First-principles data

[r2SCAN meta-GGA] glassy In2O3, In atom (bonded to 6 O; 2.94 Å from the defect) at interstitial H (charge +1; as a hydroxyl; nearest metals In at 2.9 Å, In at 2.9 Å, In at 2.9 Å, In at 3.1 Å and In at 3.1 Å) (remark: not checked against measurements; a learned potential made the glass; without the cell's charged background, about 0.2 eV higher per unit of positive charge; with the core hole its sign may differ): initial-state In 1s binding-energy shift (relative to its element's mean in the defect-free film) = 0.09 eV, initial-state In 1s binding-energy shift (relative to the same atom without the defect) = 0.17 eV
[r2SCAN meta-GGA] amorphous InGaZnO4 of low density (5.53 g/cm³), In atom (with a share of the trapped electrons; neighbours O at 2.11, 2.13 and 2.41 Å; nearest metal Zn at 2.61 Å; 4.38 Å from the defect) at interstitial H (charge -1; as a hydroxyl; nearest metals Zn at 2.5 Å, Zn at 2.5 Å, Zn at 2.7 Å, Zn at 3.2 Å and Zn at 3.6 Å) (remark: not checked against measurements; a learned potential made the glass; it may ionize in a larger cell; metals trap two of the electrons, and in HSE06 such forms are almost never as stable as charge +1; includes a lasting rearrangement of the glass; without the cell's charged background, about 0.2 eV higher per unit of positive charge; with the core hole its sign may differ): initial-state In 1s binding-energy shift (relative to its element's mean in the defect-free film) = -0.19 eV, initial-state In 1s binding-energy shift (relative to the same atom without the defect) = 0.07 eV
[r2SCAN meta-GGA] amorphous 2:1:1 indium-gallium-zinc oxide, In atom (bonded to 6 O; 3.98 Å from the defect) at interstitial H (charge -1; as H on metal; nearest metals In at 1.9 Å, In at 1.9 Å, In at 2.9 Å, Zn at 3.3 Å and Ga at 3.4 Å) (remark: not checked against measurements; a learned potential made the glass; usually not the lowest form at this charge; without the cell's charged background, about 0.2 eV higher per unit of positive charge; with the core hole its sign may differ): initial-state In 1s binding-energy shift (relative to its element's mean in the defect-free film) = -0.43 eV, initial-state In 1s binding-energy shift (relative to the same atom without the defect) = 0.08 eV
[r2SCAN meta-GGA] amorphous 5:1:3 indium-gallium-zinc oxide, In atom (bonded to 5 O and 1 H; to 6 O without the defect; 2.38 Å from the defect) at an O vacancy holding two H (charge 0; as two H on metals; the missing O was bonded to 3 In and 1 Zn; nearest metals In at 2.0 Å, In at 2.5 Å, Zn at 2.5 Å, In at 2.7 Å and In at 2.8 Å) (remark: not checked against measurements; a learned potential made the glass; includes a lasting rearrangement of the glass; with the core hole its sign may differ): initial-state In 1s binding-energy shift (relative to its element's mean in the defect-free film) = 0.11 eV, initial-state In 1s binding-energy shift (relative to the same atom without the defect) = -0.15 eV
[r2SCAN meta-GGA] amorphous 5:1:6 indium-gallium-zinc oxide, In atom (bonded to 5 O; 3.65 Å from the defect) at an O vacancy (charge 0; the missing O was bonded to 1 In, 1 Ga and 2 Zn; nearest metals Ga at 1.7 Å, In at 1.8 Å, Zn at 1.9 Å, Zn at 2.8 Å and Zn at 2.9 Å) (remark: not checked against measurements; a learned potential made the glass; with the core hole its sign may differ): initial-state In 1s binding-energy shift (relative to its element's mean in the defect-free film) = 0.04 eV, initial-state In 1s binding-energy shift (relative to the same atom without the defect) = 0.07 eV
[r2SCAN meta-GGA] amorphous 3:1:1 indium-gallium-zinc oxide, In atom (bonded to 5 O; to 6 O without the defect; 3.75 Å from the defect) at an O vacancy holding two H (charge +2; as one H on metal and a hydroxyl; the missing O was bonded to 3 In and 1 Ga; nearest metals Ga at 1.7 Å, In at 2.3 Å, In at 2.6 Å, In at 2.9 Å and In at 3.3 Å) (remark: not checked against measurements; a learned potential made the glass; without the cell's charged background, about 0.2 eV higher per unit of positive charge; with the core hole its sign may differ): initial-state In 1s binding-energy shift (relative to its element's mean in the defect-free film) = 0.05 eV, initial-state In 1s binding-energy shift (relative to the same atom without the defect) = -0.17 eV
[r2SCAN meta-GGA] amorphous 4:1:1 indium-gallium-zinc oxide, In atom (bonded to 4 O; to 5 O without the defect; 3.38 Å from the defect) at an O vacancy (charge +2; the missing O was bonded to 4 In; nearest metals In at 2.2 Å, In at 2.2 Å, In at 2.7 Å, In at 3.4 Å and In at 3.7 Å) (remark: not checked against measurements; a learned potential made the glass; includes a lasting rearrangement of the glass; without the cell's charged background, about 0.2 eV higher per unit of positive charge; with the core hole its sign may differ): initial-state In 1s binding-energy shift (relative to its element's mean in the defect-free film) = 0.62 eV, initial-state In 1s binding-energy shift (relative to the same atom without the defect) = 0.27 eV
[r2SCAN meta-GGA] amorphous In-Ga-Zn oxide (In:Ga:Zn = 10:1:1), In atom (bonded to 4 O; to 6 O without the defect; 2.49 Å from the defect) at interstitial H (charge -1; as a hydroxyl; nearest metals In at 2.4 Å, In at 2.5 Å, In at 2.6 Å, In at 2.7 Å and In at 2.9 Å) (remark: not checked against measurements; a learned potential made the glass; the structure isn't a minimum in HSE06; it may ionize in a larger cell; metals trap two of the electrons, and in HSE06 such forms are almost never as stable as charge +1; includes a lasting rearrangement of the glass; without the cell's charged background, about 0.2 eV higher per unit of positive charge; with the core hole its sign may differ): initial-state In 1s binding-energy shift (relative to its element's mean in the defect-free film) = 0.25 eV, initial-state In 1s binding-energy shift (relative to the same atom without the defect) = 0.48 eV
[r2SCAN meta-GGA] amorphous 4:2:3 indium-gallium-zinc oxide, In atom (bonded to 6 O; 3.69 Å from the defect) at an O vacancy (charge 0; the missing O was bonded to 2 In and 1 Ga; nearest metals Ga at 1.4 Å, In at 1.8 Å, In at 2.3 Å, Zn at 2.7 Å and Zn at 3.4 Å) (remark: not checked against measurements; a learned potential made the glass; with the core hole its sign may differ): initial-state In 1s binding-energy shift (relative to its element's mean in the defect-free film) = 0.03 eV, initial-state In 1s binding-energy shift (relative to the same atom without the defect) = -0.03 eV
[r2SCAN meta-GGA] amorphous 3:1:2 indium-gallium-zinc oxide, In atom (bonded to 6 O; 3.16 Å from the defect) at interstitial H (charge -1; as a hydroxyl; nearest metals Ga at 2.3 Å, In at 2.7 Å, In at 2.7 Å, Zn at 3.1 Å and In at 3.2 Å) (remark: not checked against measurements; a learned potential made the glass; metals trap two of the electrons, and in HSE06 such forms are almost never as stable as charge +1; includes a lasting rearrangement of the glass; without the cell's charged background, about 0.2 eV higher per unit of positive charge; with the core hole its sign may differ): initial-state In 1s binding-energy shift (relative to its element's mean in the defect-free film) = 0.02 eV, initial-state In 1s binding-energy shift (relative to the same atom without the defect) = 0.11 eV
[r2SCAN meta-GGA] amorphous ternary oxide containing indium and zinc in a mole ratio of 5 to 1, In atom (bonded to 6 O; 3.09 Å from the defect) at interstitial H (charge +1; as a hydroxyl; nearest metals In at 2.5 Å, In at 2.7 Å, In at 2.8 Å, In at 2.8 Å and In at 2.9 Å) (remark: not checked against measurements; a learned potential made the glass; without the cell's charged background, about 0.2 eV higher per unit of positive charge; with the core hole its sign may differ): initial-state In 1s binding-energy shift (relative to its element's mean in the defect-free film) = -0.47 eV, initial-state In 1s binding-energy shift (relative to the same atom without the defect) = 0.00 eV